Calculated properties

BN (space group F-43m), S on N's site next to a vacancy of B, charge -1, spin 1/2, about C3v symmetry, nucleus: S with 3 B at 1.84 Å, part of the defect and with the most spin
functional: PBEsol on HSE06 geometries
remark: the isotropic part lacks core polarization
isotropic ³³S hyperfine coupling a: 390 MHz
axial ³³S hyperfine coupling b (A∥ = a + 2b): 30.2 MHz

monoclinic ZrO₂ (space group P2₁/c), complex formed by a substitutional Ge impurity at the Zr site and interstitial F (Ge_{Zr}–Fᵢ), charge 0, spin 1/2, about C1 symmetry, nucleus: F with 3 Zr at 2.15 to 2.64 Å and 3 O at 2.40 to 2.46 Å, part of the defect, 2.4 Å from the atom with the most spin
functional: r2SCAN on HSE06 geometries
remark: a lower, rearranged state exists
net spin on the atom (in its Voronoi cell): 0.000 electrons

ordered In₀.₅Ga₀.₅As, primary As recoil, zinc blende, CuAu-type order, NN shell 2 Ga + 2 In, N = 144 atoms, 0 K, recoil at ~3° to [1-1-1] and 66° to the nearest bond, impact parameter 2.3 Å w.r.t. the As atom 3.7 Å ahead, one trajectory, E_recoil = 10.9 eV
functional: r2SCAN molecular dynamics
number of vacant As sites left: 1
number of vacant Ga sites left: 0.00
number of vacant In sites left: 0.00
number of atoms left out of place (interstitial, shifted or on another element's site): 3
number of atoms that took a like atom's site: 0.00
final distance of the struck atom from its site: 5.2 Å

Mn diffusion along the Σ9 (111)/(-1-15)[1-10] asymmetric tilt grain boundary in fcc Cu
functional: GGA-PBEsol
remark: the same calculation in r2SCAN missed its lab check; metastable, as the host can rebuild around the defect
migration barrier of the pair of substitutional Mn and a vacancy on Cu sites (along [1-10]): 0.80 eV

Rh(cyclo[CCH2CH2CHCHCH2CH2CH])(EtCp) adsorbed on Rh(100)
functional: rev-vdW-DF2
remark: this method missed its lab check; an adsorbate's ring lies on the surface, and has nearly left its metal; some starts fell apart, so it may be short-lived
formation energy (against Rh(s), CH4(g) and H2(g)): 11.41 eV

GaP (space group F-43m), Si_P substitutional defect at a 90° Shockley partial with P core, Burgers vector 1/6⟨112⟩, line along ⟨110⟩, glide plane (111), core structure: glide set, with the double-period reconstruction, one defect per 15.4 Å of line
functional: r2SCAN meta-GGA
remark: this method missed its lab check in Si; includes the potential of a charged line, which depends on the cell
binding energy to the dislocation (positive if they attract, Fermi level 0.45 eV above the valence band): 1.22 eV
binding energy to the dislocation (positive if they attract, Fermi level 1.15 eV above the valence band): 1.22 eV

C on N's site near the interface of Al2O3 on GaN(0001), 1.5 Å into the GaN from interface 1, the Ga face, (0001), of GaN against Al2O3
functional: r2SCAN meta-GGA
remark: one site in one model; one charge is only metastable; the same calculation in HSE06 missed its lab check
transition level above valence band of GaN (+1/0): -0.57 eV

Ti substituting for Ni at the Σ3 (111)[1-10] symmetric tilt grain boundary in CsCl-type NiAl, 1.76 solute atoms per nm²
functional: r2SCAN meta-GGA
remark: not checked against measurements
segregation energy from the same sort of site in bulk NiAl (negative if bound) (most stable site): -0.71 eV

gaseous Ir(acac)(C4H6), name: (acetylacetonato)(butadiene)iridium
functional: binary-encounter-Bethe (BEB) theory on G0W0 levels//ωB97X-D3(BJ)
remark: not checked against measurements
electron-impact ionization rate coefficient (Maxwellian electrons, kT = 2 eV): 2e-15 m³/s
electron-impact ionization rate coefficient (Maxwellian electrons, kT = 3 eV): 1.2e-14 m³/s
electron-impact ionization rate coefficient (Maxwellian electrons, kT = 5 eV): 6e-14 m³/s
electron-impact ionization rate coefficient (Maxwellian electrons, kT = 10 eV): 2.7e-13 m³/s

aqueous-phase scission of the germanium–oxygen bond in Ge(OH)-OGeOH (a molecular model for GeO) by HF, 3 extra explicit H2O, [etchant] = 1 M, associative pathway
functional: PBE0-D3(BJ)/SMD//B3LYP-D4
remark: this method missed its lab check; the change with temperature is unreliable; rough, as its top isn't a saddle
log10 of the Eyring rate per bond in s⁻¹ (80 °C, 1 mol/L of etchant): 8.2

TiN(001)/a-HfO₂/TiN(001) stack with an interstitial C, outer atomic plane of the electrode at interface 1, 8.6·10¹³ per square centimeter
functional: HSE06 hybrid DFT
remark: one site in one model; not checked against measurements
formation energy at the electrode's Fermi level (against graphite): 1.80 eV

AlN, complex formed by a substitutional Li impurity at the Al site and a substitutional S impurity at the N site (LiAl–SN), charge 0, spin 1/2, about Cs symmetry, nucleus: N with 4 Al at 1.89 to 1.90 Å, 2.87 Å from the atom with the most spin, mean of 2 alike
functional: DD-PBE0 on HSE06 geometries
isotropic ¹⁴N hyperfine coupling a: 3.98 MHz
axial ¹⁴N hyperfine coupling b (A∥ = a + 2b): 2.82 MHz
quadrupole coupling eQVzz/h of ¹⁴N: 0.25 MHz
net spin on the atom (in its Voronoi cell): 0.049 electrons